r2SCAN gives Mg₂RuSi₂ [C2/m, no. 12] a cell volume per atom of 16.8 Å3/atom.

r2SCAN+rVV10 gives SnCl₄ [P2₁/c, no. 14] a cell volume per atom of 29.8 Å3/atom.